Q: What does r2SCAN+SOC give for the (100) surface of BaAu3Si (space group I4mm) (7.0 Å film) (remark: doubtful: it includes the strain energy of another functional's geometry)?
A: The E_surf is 0.7 J/m^2.

Task: estimate the HSE06 hybrid DFT result for the PdAuSn6Sb2(100) surface (space group C2) (d_slab = 11.6 Å) (remark: doubtful: it includes the strain energy of another functional's geometry).
Answer: E_surf 0.3 J/m^2

Task: estimate the DFT-LDA result for the TaAgS2(10-10) surface (space group P63/mmc) (d_slab = 14.2 Å) (remark: doubtful: it includes the strain energy of another functional's geometry).
Answer: E_surf 1.3 J/m^2

Task: estimate the HSE06 hybrid DFT result for the Mg5Bi(10-10) surface (space group P-62m) (d_slab = 4.8 Å) (remark: doubtful: it includes the strain energy of another functional's geometry).
Answer: E_surf 0.7 J/m^2

Q: What does PET-MAD-S 1.6 (machine-learned potential) give for the PtPdZn4(110) surface (space group C2/m) (d_slab = 13.4 Å)?
A: The E_surf is 1.3 J/m^2.

Task: estimate the HSE06 hybrid DFT result for the Pd2CuIn4(10-11) surface (space group R-3m) (d_slab = 7.3 Å) (remark: doubtful: it includes the strain energy of another functional's geometry).
Answer: E_surf 0.7 J/m^2

Task: estimate the DFT (PBEsol) result for the (100) surface of Sr2Ag2In (space group C2/c) (20.5 Å film).
Answer: E_surf 0.6 J/m^2

Task: estimate the MACE-MPA-0 (machine-learned potential) result for the Na2PdH4(100) surface (space group I4/mmm) (d_slab = 13.1 Å).
Answer: E_surf 0.4 J/m^2

Q: What does r2SCAN+SOC give for the Cs2PbCl2Br2(001) surface (space group I4/mmm) (d_slab = 8.9 Å) (remark: doubtful: it includes the strain energy of another functional's geometry)?
A: The E_surf is 0.1 J/m^2.

Q: What does EAM (force field) give for the MoCo2Al(110) surface (space group Fm-3m) (d_slab = 10.3 Å)?
A: The E_surf is 1.6 J/m^2.

Q: What does DFT (PBEsol) give for the TiIrO4(110) surface (space group I41md) (d_slab = 9.3 Å)?
A: The E_surf is 1.5 J/m^2.

Q: What does PET-OMat-S (machine-learned potential) give for the FeCoZn(100) surface (space group I4mm) (d_slab = 11.4 Å)?
A: The E_surf is 2.1 J/m^2.

Task: estimate the DFT (PBEsol) result for the TlNbOF4(100) surface (space group C2) (d_slab = 13.9 Å).
Answer: E_surf 0.1 J/m^2

Task: estimate the HISS result for the γ-tellurium(IV) oxide(100) surface (d_slab = 6.4 Å) (remark: doubtful: it includes the strain energy of another functional's geometry).
Answer: E_surf 0.5 J/m^2

Task: estimate the r2SCAN meta-GGA result for the (101) surface of Sc3Pd2 (space group P4/mmm) (12.8 Å film).
Answer: E_surf 1.6 J/m^2

Q: What does HSE06 hybrid DFT give for the TiWNi2Si2(100) surface (space group P21/m) (d_slab = 12.1 Å) (remark: doubtful: it includes the strain energy of another functional's geometry)?
A: The E_surf is 2.9 J/m^2.

Q: What does DFT (PBEsol) give for the Ge2STe(110) surface (space group P21/m) (d_slab = 16.4 Å)?
A: The E_surf is 0.4 J/m^2.

Q: What does DFT (PBEsol) give for the double perovskite Ca2ScSbO6(010) surface (d_slab = 11.3 Å)?
A: The E_surf is 1.4 J/m^2.

Q: What does HSE06 hybrid DFT give for the BaCuSi(11-20) surface (space group P-6m2) (d_slab = 6.2 Å) (remark: doubtful: it includes the strain energy of another functional's geometry)?
A: The E_surf is 0.7 J/m^2.

Task: estimate the EAM (force field) result for the PtAuAg2(11-20) surface (space group R-3m) (d_slab = 7.0 Å).
Answer: E_surf 1.4 J/m^2

Q: What does r2SCAN meta-GGA give for the (11-20) surface of HgP2 (space group P63/mmc) (6.6 Å film) (remark: doubtful: it includes the strain energy of another functional's geometry)?
A: The E_surf is 0.5 J/m^2.

Task: estimate the MACE-MPA-0 (machine-learned potential) result for the Ba2TbNbO6(100) surface (space group I4/m) (d_slab = 8.9 Å).
Answer: E_surf 1.0 J/m^2

Task: estimate the r2SCAN meta-GGA result for the MgYAlGe2(11-20) surface (space group P3m1) (d_slab = 8.5 Å).
Answer: E_surf 1.1 J/m^2

Q: What does mBEEF give for the Zr4PdAg(101) surface (space group P4/mmm) (d_slab = 12.6 Å) (remark: doubtful: it includes the strain energy of another functional's geometry)?
A: The E_surf is 1.8 J/m^2.

Q: What does HISS give for the CaZnPH(11-20) surface (space group P63mc) (d_slab = 4.0 Å) (remark: doubtful: it includes the strain energy of another functional's geometry)?
A: The E_surf is 0.7 J/m^2.

Q: What does HISS give for the La4ZnAl2(10-11) surface (space group R-3m) (d_slab = 4.5 Å) (remark: doubtful: it includes the strain energy of another functional's geometry)?
A: The E_surf is 1.0 J/m^2.

Q: What does r2SCAN+SOC give for the VAu3(100) surface (space group P4/nmm) (d_slab = 6.2 Å) (remark: doubtful: it includes the strain energy of another functional's geometry)?
A: The E_surf is 1.3 J/m^2.

Task: estimate the EAM (force field) result for the TiAuAl(11-20) surface (space group P-6m2) (d_slab = 10.9 Å).
Answer: E_surf 1.0 J/m^2

Task: estimate the SOGGA result for the Ag2ZnF5(010) surface (space group Cmcm) (d_slab = 10.8 Å) (remark: doubtful: it includes the strain energy of another functional's geometry).
Answer: E_surf 0.2 J/m^2

Q: What does r2SCAN meta-GGA give for the FeAs4(010) surface (space group C2/m) (d_slab = 11.2 Å)?
A: The E_surf is 0.9 J/m^2.

Task: estimate the BEEF-vdW result for the (010) surface of In5P2Sb3 (space group Immm) (11.5 Å film) (remark: doubtful: it includes the strain energy of another functional's geometry).
Answer: E_surf 0.2 J/m^2

Q: What does PET-OMat-S (machine-learned potential) give for the SrAu6Ge(11-20) surface (space group R-3m) (d_slab = 13.7 Å)?
A: The E_surf is 0.6 J/m^2.